Relaxed structures from a DFT study of Fe on Ga's site near the interface of amorphous Al2O3 on amorphous InGa3Zn2O8

They can include metastable forms and reference structures, such as a clean host or a free molecule. Learned potentials proposed many of the starting structures, and made any amorphous part.

A periodic cell (Al52FeGa29In10O158Zn20, charge +1, net moment 2 μB), relaxed in r2SCAN:
270
Lattice="11 0 0 0 11 0 0 0 25.3497" pbc="T T T"
Ga 8.395 3.829 0.213
O 7.896 9.335 0.245
O 0.36 9.889 0.309
In 2.596 3.863 0.409
Zn 7.59 0.311 0.631
Zn 3.683 0.603 0.711
O 5.688 7.136 0.72
Ga 9.649 9.07 0.887
Ga 5.601 5.195 0.992
O 8.995 5.411 1.031
Ga 3.504 7.303 1.065
O 5.857 3.163 1.215
O 3.742 5.427 1.164
In 0.019 6.17 1.177
O 1.573 7.696 1.22
O 9.113 2.702 1.497
O 3.065 2.243 1.676
Zn 0.042 2.85 1.658
O 0.482 0.969 1.796
O 3.353 10.022 1.753
Zn 1.495 9.641 1.953
O 6.319 0.323 2.12
O 9.063 10.518 2.098
O 0.796 4.485 2.271
O 9.88 7.75 2.267
Ga 6.009 2.042 2.634
Zn 8.323 6.315 2.638
O 6.002 5.429 2.872
O 4.004 7.738 2.857
Ga 10.361 0.327 3.133
Zn 8.807 3.391 3.21
O 7.298 7.858 3.204
In 7.336 9.909 3.302
Ga 2.767 1.91 3.438
Ga 5.654 7.176 3.509
Ga 3.879 9.773 3.487
O 0.411 9.783 3.646
O 7.27 2.39 3.938
O 4.608 2.453 3.89
Zn 4.703 4.48 3.894
O 0.988 6.761 3.914
Ga 10.684 8.04 3.919
Ga 1.199 4.849 4.018
O 8.831 5.062 4.066
O 2.844 0.25 4.153
O 9.904 1.741 4.253
O 5.509 9.727 4.338
O 1.642 2.894 4.476
Zn 2.84 7.091 4.462
O 3.043 5.141 4.59
O 8.55 10.553 4.908
O 3.137 8.853 5.123
Ga 8.161 1.353 5.232
Zn 1.688 10.142 5.232
O 5.21 7.118 5.363
O 9.823 7.884 5.496
Ga 5.348 2.324 5.631
Zn 10.685 2.81 5.702
O 5.847 4.154 5.682
O 0.353 4.676 5.71
In 7.854 4.732 5.841
Ga 4.933 8.93 5.968
O 6.512 1.033 6.154
O 8.679 2.757 6.442
In 2.311 3.818 6.393
Zn 10.548 6.282 6.511
Zn 4.845 5.665 6.604
In 8.736 9.269 6.555
O 3.865 2.357 6.731
O 0.67 10.141 6.809
O 6.722 8.912 7.045
O 8.82 5.793 7.249
O 4.526 10.271 7.208
O 0.886 2.446 7.281
O 1.017 7.168 7.411
O 3.289 5.139 7.554
Zn 1.442 0.623 7.652
Ga 6.318 10.762 7.695
O 8.305 0.105 7.946
Ga 0.517 8.758 8.043
O 5.995 5.777 8.148
In 7.929 2.276 8.412
Zn 2.561 6.641 8.432
O 9.666 8.924 8.432
Ga 4.225 1.897 8.465
O 3.968 8.013 8.6
O 5.962 1.372 8.736
In 6.052 7.763 8.849
O 2.98 0.564 8.872
Ga 0.201 2.661 9.034
Zn 8.596 5.308 9.094
Ga 3.944 9.818 9.092
O 0 0.798 9.223
O 9.59 3.412 9.243
O 5.848 9.882 9.519
Ga 9.389 10.862 9.54
O 4.285 3.333 9.649
Ga 5.58 4.685 9.569
O 7.217 3.868 9.699
O 1.032 9.173 9.741
O 1.467 3.725 9.833
O 10.127 6.345 9.957
O 7.657 7.155 9.984
Ga 9.304 7.954 10.024
Zn 1.585 0.067 10.42
O 8.223 1.17 10.367
O 2.123 6.523 10.396
Zn 6.373 0.446 10.631
Ga 2.916 3.18 10.891
O 5.276 6.013 10.876
O 9.296 9.563 10.945
O 3.213 9.719 10.896
In 0.409 5.174 10.977
Ga 1.928 8.334 11.176
In 8.638 2.974 11.404
O 2.579 1.533 11.462
Ga 3.575 6.105 11.543
Zn 7.083 6.453 11.789
O 0.238 0.293 11.934
O 10.576 3.414 11.917
O 5.432 0.864 12.201
O 3.283 4.41 12.188
O 8.089 4.854 12.222
O 0.506 8.329 12.522
Ga 10.365 9.813 12.468
O 2.853 7.4 12.628
Zn 4.102 10.44 12.557
Ga 1.535 1.149 12.921
O 7.525 7.957 12.881
O 0.558 5.479 13.043
O 4.948 8.708 13.098
O 8.239 1.745 13.403
O 6.238 3.494 13.641
Al 10.952 3.901 13.607
Ga 6.328 1.548 13.678
Zn 4.498 4.31 13.736
O 2.456 10.768 13.663
Al 0.824 7.024 13.793
Fe 6.532 8.953 13.816
Al 7.776 4.388 13.889
O 1.069 2.534 13.963
Al 3.75 7.641 14.174
O 9.787 10.238 14.19
O 4.709 6.153 14.418
O 9.425 3.991 14.526
O 6.464 10.64 14.455
Ga 9.239 0.994 14.785
O 10.39 7.355 14.835
O 7.519 5.783 14.948
O 2.151 6.689 14.936
O 3.485 9.04 15.24
O 3.372 3.78 15.329
O 5.523 1.733 15.436
O 6.24 8.04 15.356
Al 2.331 10.398 15.405
Al 10.181 9.046 15.475
O 0.698 4.231 15.731
Al 8.918 6.666 15.69
Al 1.259 2.439 15.781
Al 2.271 5.136 15.754
Al 5.83 6.288 15.802
O 2.33 1.072 16.006
O 10.459 1.931 15.956
O 0.735 9.687 16.029
Al 6.344 0.343 16.193
O 8.164 0.469 16.191
O 8.712 8.407 16.238
Al 4.737 3.102 16.289
Al 9.883 3.736 16.337
O 5.766 4.544 16.573
Al 4.236 9.073 16.847
O 8.184 3.14 16.868
O 9.232 5.386 16.897
Al 7.052 8.527 16.917
O 5.785 9.869 16.963
O 4.35 7.353 17.141
Al 7.431 4.725 17.258
O 6.998 6.63 17.268
O 2.965 10.189 17.381
O 2.545 5.272 17.49
Al 8.194 1.552 17.602
O 4.232 2.276 17.744
O 1.565 2.622 17.725
Al 1.188 9.61 17.81
Al 2.761 1.106 17.865
O 6.553 1.105 17.986
Al 2.998 6.853 18.141
O 10.414 3.55 18.21
O 1.612 7.941 18.209
Al 1.301 4.34 18.422
O 10.486 9.181 18.468
O 1.083 0.271 18.558
O 9.493 0.958 18.628
Al 0.057 1.873 18.569
O 0.312 5.771 18.73
O 7.228 8.657 18.674
O 7.672 4.852 19.048
Al 9.628 5.113 18.99
Al 7.468 6.894 19.041
Al 5.243 1.663 19.131
Al 10.934 7.498 19.078
O 9.197 6.891 19.234
Al 9.597 10.349 19.456
O 3.522 0.9 19.58
O 4.766 9.247 19.614
O 3.58 6.704 19.79
Al 6.487 9.816 19.81
O 2.079 4.2 20.086
O 6.126 6.464 20.146
O 6.133 2.899 20.171
O 0.641 1.922 20.259
O 8.128 10.326 20.37
Al 1.145 0.172 20.481
O 5.835 0.444 20.453
Al 6.316 4.687 20.509
Al 4.949 7.751 20.615
O 2.229 9.732 20.593
Al 3.9 10.47 20.601
O 9.956 4.688 20.703
O 0.347 7.497 20.805
Al 3.088 5.447 20.88
O 10.589 10.421 20.878
Al 1.508 2.994 21.274
O 4.548 4.596 21.406
O 6.437 8.772 21.396
Al 6.743 1.714 21.484
Al 0.214 5.789 21.586
Al 1.875 8.152 21.587
O 8.419 2.341 21.916
O 3.734 8.161 21.91
O 7.353 4.869 22.027
O 1.966 6.213 21.99
Al 7.83 9.663 21.987
Al 9.009 4.167 22.099
O 1.209 0.449 22.289
O 2.895 2.426 22.255
O 0.61 3.951 22.403
O 4.095 10.91 22.427
Al 10.821 10.231 22.646
Al 4.326 3.375 22.656
O 7.183 0.142 22.82
O 5.789 2.419 22.84
O 9.283 9.06 22.785
O 9.945 5.932 22.859
Al 2.69 0.807 23.056
O 1.016 8.876 23.087
Al 6.727 5.735 23.442
O 5.173 6.394 23.395
Al 8.782 1.648 23.522
Al 9.41 7.436 23.547
Al 4.334 7.876 23.514
Al 5.521 10.792 23.51
O 10.137 0.53 23.924
O 9.411 3.533 23.896
O 7.723 7.106 24
Al 0.177 3.938 24.061
O 5.548 9.107 24.087
O 4.189 3.477 24.42
O 2.264 0.503 24.709
O 3.044 7.996 24.693
Al 5.813 2.569 24.758
O 6.756 4.551 24.818
Al 1.227 8.398 24.814
O 5.224 0.834 24.901
O 7.624 1.93 24.855
O 1.042 5.147 24.976
O 10.428 7.699 24.977
O 0.702 2.581 25.085
Al 6.706 8.152 25.05
Al 0.567 0.735 25.259

A periodic cell (Al52FeGa29In10O158Zn20, charge +3, net moment 2 μB), relaxed in r2SCAN:
270
Lattice="11 0 0 0 11 0 0 0 25.3497" pbc="T T T"
Ga 8.388 3.845 0.227
O 7.899 9.349 0.249
O 0.363 9.897 0.307
In 2.597 3.88 0.429
Zn 7.609 0.33 0.629
Zn 3.686 0.62 0.719
O 5.674 7.142 0.707
Ga 9.653 9.08 0.888
Ga 5.602 5.202 0.997
O 9.002 5.422 1.034
Ga 3.513 7.313 1.067
O 5.873 3.177 1.219
O 3.745 5.436 1.196
In 0.028 6.179 1.183
O 1.581 7.706 1.228
O 9.114 2.706 1.496
O 3.075 2.257 1.684
Zn 0.042 2.862 1.662
O 0.497 0.982 1.801
O 3.362 10.035 1.754
Zn 1.505 9.65 1.948
O 6.332 0.336 2.114
O 9.073 10.527 2.1
O 0.812 4.493 2.273
O 9.886 7.758 2.269
Ga 6.014 2.048 2.633
Zn 8.331 6.33 2.635
O 6.016 5.438 2.876
O 4.02 7.757 2.862
Ga 10.373 0.335 3.126
Zn 8.805 3.401 3.203
O 7.304 7.872 3.206
In 7.345 9.921 3.294
Ga 2.769 1.913 3.44
Ga 5.666 7.18 3.509
Ga 3.891 9.793 3.484
O 0.421 9.793 3.647
O 4.613 2.461 3.891
Zn 4.7 4.485 3.87
O 0.996 6.767 3.926
Ga 10.696 8.051 3.911
O 7.266 2.402 3.952
Ga 1.214 4.859 4.02
O 8.858 5.073 4.059
O 2.849 0.259 4.165
O 9.911 1.746 4.248
O 5.518 9.776 4.346
Zn 2.849 7.107 4.439
O 1.654 2.907 4.482
O 3.061 5.155 4.613
O 8.546 10.562 4.916
O 3.15 8.859 5.128
Ga 8.18 1.365 5.225
Zn 1.689 10.135 5.222
O 5.237 7.141 5.371
O 9.863 7.907 5.506
Ga 5.369 2.339 5.619
Zn 10.722 2.816 5.669
O 5.856 4.169 5.685
O 0.381 4.684 5.723
In 7.863 4.742 5.815
Ga 4.94 8.952 5.946
O 6.54 1.074 6.201
O 8.706 2.775 6.433
In 2.339 3.832 6.392
Zn 10.566 6.292 6.481
In 8.758 9.277 6.549
Zn 4.848 5.676 6.579
O 3.884 2.353 6.731
O 0.715 10.128 6.834
O 6.742 8.932 7.048
O 8.821 5.831 7.218
O 4.538 10.257 7.234
O 0.914 2.438 7.267
O 1.001 7.146 7.477
Zn 1.495 0.628 7.622
O 3.331 5.121 7.594
Ga 6.332 10.768 7.697
O 8.32 0.105 7.959
O 6.012 5.792 8.132
Ga 0.54 8.761 8.068
In 7.927 2.259 8.363
Zn 2.582 6.639 8.423
O 9.683 8.942 8.45
Ga 4.245 1.885 8.455
O 3.967 8.005 8.689
O 5.974 1.361 8.771
In 6.066 7.781 8.798
O 2.993 0.566 8.9
Ga 0.21 2.639 8.996
Zn 8.623 5.292 9.025
Ga 3.964 9.822 9.106
O 0.017 0.785 9.223
O 9.602 3.401 9.218
Ga 5.575 4.671 9.51
O 5.857 9.88 9.549
Ga 9.405 10.85 9.54
O 4.306 3.307 9.666
O 7.231 3.875 9.669
O 1.476 3.677 9.844
O 1.019 9.153 9.796
O 10.079 6.309 10.008
O 7.646 7.21 9.99
Ga 9.321 7.952 10.014
Zn 1.576 0.066 10.405
O 8.239 1.163 10.377
O 2.11 6.519 10.419
Zn 6.413 0.425 10.64
Ga 2.929 3.15 10.887
In 0.43 5.149 10.947
O 5.295 5.949 10.88
O 3.214 9.737 10.921
O 9.304 9.548 10.972
Ga 1.951 8.327 11.205
In 8.652 3.007 11.299
O 2.643 1.508 11.532
Ga 3.59 6.094 11.499
Zn 7.108 6.355 11.658
O 0.244 0.292 11.927
O 10.572 3.378 11.892
O 3.24 4.416 12.178
O 8.098 4.834 12.227
O 5.497 0.865 12.261
Ga 10.389 9.808 12.469
Zn 4.004 10.64 12.479
O 3.006 7.439 12.601
O 0.536 8.312 12.584
Ga 1.499 1.162 12.931
O 7.561 7.889 12.868
O 0.495 5.452 13.031
O 5.052 8.862 13.015
O 8.209 1.776 13.44
Ga 6.344 1.726 13.629
Al 10.894 3.868 13.571
O 6.195 3.59 13.701
Zn 4.424 4.349 13.711
Fe 6.503 8.782 13.743
O 2.439 10.783 13.675
Al 0.654 6.974 13.814
Al 7.78 4.423 13.898
O 1.007 2.523 13.989
O 6.982 10.275 14.07
O 9.831 10.252 14.204
Al 3.504 7.485 14.293
O 9.406 3.994 14.539
O 4.647 6.162 14.475
Ga 9.201 0.965 14.784
O 7.472 5.814 14.935
O 2.028 6.618 14.921
O 10.295 7.339 14.868
O 3.47 8.996 15.188
O 5.521 1.619 15.349
O 3.364 3.761 15.311
O 6.237 8.034 15.268
Al 2.306 10.385 15.403
Al 10.166 9.049 15.493
Al 1.185 2.394 15.808
O 0.663 4.191 15.788
Al 2.219 5.068 15.779
Al 5.775 6.247 15.849
Al 8.837 6.674 15.758
O 2.291 1.058 16.008
O 10.391 1.896 15.975
O 0.736 9.65 16.034
O 8.063 0.463 16.17
Al 4.723 3.067 16.24
O 8.679 8.445 16.243
Al 6.294 0.477 16.434
Al 9.856 3.727 16.351
O 5.75 4.507 16.582
Al 4.205 9.056 16.815
O 5.758 9.877 16.787
O 8.149 3.109 16.861
O 9.175 5.358 16.904
Al 7.046 8.567 16.904
O 4.359 7.329 17.084
O 6.984 6.665 17.226
Al 7.41 4.681 17.288
O 2.967 10.177 17.34
O 2.557 5.253 17.489
Al 8.257 1.541 17.616
O 4.287 2.168 17.671
O 1.562 2.614 17.738
Al 1.186 9.596 17.825
Al 2.748 1.087 17.87
O 6.599 1.121 18.07
Al 3.011 6.833 18.144
O 10.376 3.517 18.218
O 1.634 7.926 18.181
Al 1.287 4.335 18.43
O 10.493 9.164 18.463
O 1.1 0.261 18.558
O 9.52 0.908 18.625
Al 0.062 1.86 18.602
O 7.177 8.689 18.644
O 0.279 5.763 18.655
O 7.651 4.862 19.047
Al 9.606 5.112 18.997
Al 7.448 6.913 19.037
Al 10.932 7.478 19.065
Al 5.225 1.67 19.192
O 9.178 6.903 19.201
Al 9.602 10.31 19.482
O 3.523 0.908 19.576
O 4.762 9.254 19.598
O 3.584 6.7 19.784
Al 6.48 9.813 19.854
O 2.054 4.218 20.089
O 6.111 6.47 20.125
O 6.124 2.905 20.187
O 0.648 1.917 20.273
O 8.129 10.297 20.38
Al 1.145 0.166 20.504
O 5.829 0.443 20.465
Al 6.29 4.695 20.538
Al 4.944 7.756 20.627
O 2.225 9.729 20.575
Al 3.892 10.466 20.615
O 9.957 4.707 20.697
O 0.357 7.476 20.779
Al 3.079 5.456 20.891
O 10.596 10.407 20.89
Al 1.5 3.004 21.29
O 4.535 4.598 21.399
O 6.432 8.759 21.393
Al 6.749 1.708 21.528
Al 0.217 5.792 21.609
Al 1.867 8.157 21.595
O 8.425 2.358 21.929
O 3.727 8.182 21.904
O 7.349 4.89 22.027
O 1.969 6.226 22.004
Al 7.817 9.661 22.016
Al 9.009 4.199 22.108
O 1.214 0.449 22.297
O 2.89 2.442 22.262
O 0.599 3.97 22.406
O 4.084 10.92 22.427
Al 4.319 3.395 22.676
Al 10.816 10.239 22.669
O 7.142 0.144 22.798
O 5.784 2.446 22.849
O 9.278 9.071 22.801
O 9.928 5.944 22.854
Al 2.69 0.823 23.069
O 1.008 8.874 23.084
Al 6.722 5.752 23.449
O 5.165 6.4 23.351
Al 8.829 1.712 23.546
Al 4.33 7.88 23.513
Al 5.503 10.799 23.524
Al 9.403 7.445 23.563
O 10.146 0.55 23.93
O 9.419 3.554 23.904
O 7.713 7.123 24.006
Al 0.186 3.95 24.075
O 5.544 9.112 24.084
O 4.188 3.498 24.435
O 2.268 0.513 24.717
O 3.042 7.996 24.69
O 7.63 1.943 24.848
Al 5.816 2.582 24.763
O 6.756 4.567 24.82
Al 1.229 8.4 24.817
O 5.219 0.851 24.902
O 1.051 5.165 24.977
O 10.431 7.704 24.982
O 0.707 2.593 25.09
Al 6.704 8.171 25.062
Al 0.576 0.745 25.27

A periodic cell (Al52FeGa29In10O158Zn20, charge +4, net moment 1 μB), relaxed in r2SCAN:
270
Lattice="11 0 0 0 11 0 0 0 25.3497" pbc="T T T"
Ga 8.389 3.832 0.216
O 7.916 9.36 0.241
O 0.355 9.898 0.311
In 2.585 3.883 0.454
Zn 7.675 0.363 0.688
Zn 3.672 0.613 0.734
O 5.657 7.139 0.689
Ga 9.655 9.077 0.903
Ga 5.591 5.198 1.011
O 9.014 5.409 1.014
Ga 3.506 7.318 1.081
O 5.853 3.178 1.225
O 3.736 5.44 1.202
In 0.035 6.173 1.186
O 1.579 7.711 1.232
O 9.11 2.688 1.483
O 3.062 2.248 1.686
Zn 0.037 2.851 1.676
O 3.363 10.011 1.743
O 0.489 0.973 1.807
Zn 1.501 9.662 1.964
O 6.333 0.337 2.11
O 9.071 10.532 2.104
O 0.835 4.48 2.256
O 9.884 7.749 2.265
Ga 6.001 2.045 2.637
Zn 8.329 6.323 2.622
O 6.016 5.441 2.878
O 4.02 7.751 2.87
Ga 10.37 0.329 3.147
Zn 8.801 3.39 3.195
O 7.297 7.875 3.167
In 7.336 9.922 3.306
Ga 2.768 1.91 3.448
Ga 5.668 7.182 3.521
Ga 3.887 9.778 3.482
O 0.413 9.785 3.65
O 7.264 2.401 3.943
O 4.607 2.459 3.895
Zn 4.705 4.486 3.884
O 0.994 6.757 3.903
Ga 10.693 8.04 3.912
Ga 1.217 4.851 4.015
O 8.859 5.068 4.039
O 2.838 0.245 4.146
O 9.909 1.757 4.242
O 5.513 9.769 4.346
Zn 2.841 7.101 4.447
O 1.649 2.906 4.481
O 3.06 5.153 4.613
O 8.557 10.568 4.909
O 3.147 8.852 5.131
Ga 8.176 1.369 5.221
Zn 1.69 10.13 5.228
O 5.246 7.141 5.376
O 9.854 7.903 5.501
Ga 5.365 2.339 5.624
Zn 10.716 2.821 5.674
O 5.858 4.168 5.682
O 0.379 4.689 5.717
In 7.866 4.746 5.801
Ga 4.937 8.951 5.952
O 6.539 1.071 6.192
O 8.702 2.78 6.424
In 2.335 3.837 6.396
Zn 10.566 6.294 6.483
In 8.761 9.283 6.548
Zn 4.855 5.675 6.584
O 3.878 2.355 6.729
O 0.706 10.133 6.83
O 6.743 8.939 7.044
O 8.816 5.838 7.206
O 4.536 10.265 7.23
O 0.911 2.441 7.263
O 1 7.153 7.471
Zn 1.491 0.631 7.62
O 3.334 5.124 7.594
Ga 6.332 10.771 7.694
O 8.32 0.111 7.954
O 6.018 5.797 8.134
Ga 0.537 8.767 8.066
In 7.925 2.264 8.353
Zn 2.586 6.65 8.409
O 9.681 8.946 8.449
Ga 4.243 1.888 8.453
O 3.97 8.012 8.681
O 5.974 1.367 8.763
In 6.068 7.788 8.797
O 2.99 0.571 8.9
Ga 0.206 2.643 8.991
Zn 8.616 5.302 9.011
Ga 3.963 9.829 9.1
O 0.015 0.791 9.221
O 9.598 3.41 9.2
Ga 5.572 4.676 9.508
O 5.856 9.886 9.544
Ga 9.403 10.858 9.535
O 4.309 3.309 9.664
O 7.231 3.883 9.669
O 1.477 3.68 9.835
O 1.021 9.166 9.791
O 10.069 6.313 10.005
O 7.64 7.219 9.998
Ga 9.316 7.959 10.013
Zn 1.576 0.076 10.401
O 8.238 1.171 10.375
O 2.111 6.529 10.407
Zn 6.415 0.429 10.632
Ga 2.929 3.155 10.879
In 0.436 5.16 10.924
O 5.294 5.951 10.882
O 3.219 9.739 10.919
O 9.301 9.556 10.969
Ga 1.952 8.336 11.193
In 8.641 3.028 11.271
O 2.648 1.516 11.535
Ga 3.586 6.098 11.487
Zn 7.108 6.349 11.655
O 0.241 0.31 11.924
O 10.563 3.383 11.863
O 3.236 4.422 12.172
O 8.09 4.83 12.244
O 5.507 0.858 12.264
Ga 10.394 9.819 12.455
Zn 4.002 10.649 12.47
O 2.992 7.434 12.599
O 0.54 8.323 12.574
Ga 1.496 1.179 12.927
O 7.564 7.875 12.887
O 0.507 5.449 13.017
O 5.049 8.844 13.034
O 8.211 1.811 13.468
Al 10.881 3.87 13.529
Ga 6.344 1.726 13.629
O 6.186 3.588 13.728
Zn 4.423 4.359 13.697
O 2.431 10.793 13.666
Al 0.679 6.976 13.79
Fe 6.505 8.774 13.752
Al 7.783 4.402 13.911
O 0.996 2.542 13.991
O 6.982 10.267 14.084
O 9.833 10.259 14.196
Al 3.519 7.491 14.279
O 9.432 4.024 14.549
O 4.656 6.164 14.477
Ga 9.208 0.97 14.785
O 10.313 7.337 14.845
O 2.039 6.622 14.919
O 7.484 5.786 14.976
O 3.472 9.006 15.177
O 3.369 3.761 15.307
O 6.251 8.028 15.285
O 5.529 1.608 15.352
Al 2.3 10.384 15.384
Al 10.169 9.045 15.466
Al 8.873 6.659 15.735
Al 1.186 2.395 15.805
Al 2.232 5.069 15.77
O 0.682 4.193 15.852
Al 5.778 6.248 15.856
O 2.284 1.05 16.007
O 10.394 1.902 15.988
O 0.734 9.644 16.032
O 8.078 0.464 16.177
Al 4.739 3.067 16.223
O 8.701 8.423 16.247
Al 6.31 0.473 16.434
Al 9.873 3.739 16.352
O 5.749 4.512 16.598
Al 4.221 9.067 16.791
O 5.778 9.875 16.808
O 8.167 3.13 16.867
O 9.21 5.382 16.932
Al 7.067 8.557 16.912
O 4.359 7.341 17.07
Al 7.419 4.705 17.28
O 6.979 6.665 17.256
O 2.97 10.164 17.346
O 2.548 5.264 17.49
Al 8.27 1.553 17.609
O 4.288 2.168 17.653
O 1.567 2.591 17.747
Al 1.188 9.598 17.811
Al 2.754 1.083 17.857
O 6.61 1.136 18.07
Al 3.018 6.845 18.116
O 10.392 3.521 18.234
O 1.613 7.913 18.182
Al 1.285 4.312 18.4
O 10.495 9.152 18.476
O 1.102 0.248 18.572
O 9.522 0.906 18.631
Al 0.067 1.85 18.601
O 7.22 8.694 18.658
O 0.299 5.739 18.768
Al 9.6 5.081 19.024
Al 10.943 7.464 19.007
O 7.663 4.87 19.053
Al 7.464 6.913 19.053
Al 5.225 1.688 19.166
O 9.208 6.894 19.27
Al 9.6 10.31 19.487
O 3.524 0.93 19.567
O 4.777 9.258 19.616
O 3.6 6.716 19.753
Al 6.498 9.812 19.858
O 2.067 4.177 20.061
O 6.117 6.476 20.136
O 6.099 2.917 20.184
O 0.628 1.909 20.285
O 8.136 10.317 20.406
Al 1.15 0.167 20.504
O 5.814 0.444 20.461
Al 6.273 4.703 20.538
Al 4.956 7.763 20.641
O 2.268 9.757 20.588
Al 3.943 10.518 20.608
O 9.91 4.631 20.734
Al 3.081 5.436 20.786
O 0.394 7.482 20.802
O 10.625 10.346 20.886
Al 1.523 2.98 21.284
O 4.497 4.608 21.398
O 6.439 8.762 21.404
Al 6.708 1.71 21.521
Al 0.133 5.675 21.636
Al 1.928 8.286 21.637
O 1.866 6.299 21.813
O 8.385 2.323 21.915
O 3.731 8.146 21.931
O 7.309 4.877 22.037
Al 7.817 9.662 22.036
Al 8.916 4.116 22.111
O 1.21 0.453 22.297
O 2.901 2.422 22.259
O 0.689 4.018 22.411
O 4.093 10.911 22.433
Al 4.306 3.403 22.686
Al 10.808 10.25 22.683
O 7.151 0.151 22.823
O 5.771 2.453 22.849
O 9.285 9.06 22.797
O 9.907 5.96 22.859
Al 2.693 0.811 23.08
O 1.018 8.894 23.093
O 5.151 6.38 23.339
Al 8.768 1.645 23.533
Al 6.712 5.752 23.471
Al 4.351 7.872 23.547
Al 9.388 7.447 23.59
Al 5.503 10.802 23.551
O 10.125 0.534 23.92
O 9.417 3.528 23.859
O 7.699 7.128 24.018
Al 0.181 3.93 24.072
O 5.551 9.113 24.098
O 4.17 3.513 24.438
O 2.256 0.496 24.72
O 3.03 7.979 24.683
Al 5.794 2.588 24.778
O 6.754 4.56 24.825
Al 1.226 8.407 24.839
O 5.184 0.868 24.9
O 7.613 1.945 24.854
O 1.044 5.16 24.958
O 10.44 7.704 24.983
O 0.693 2.579 25.085
Al 6.711 8.183 25.091
Al 0.571 0.74 25.284
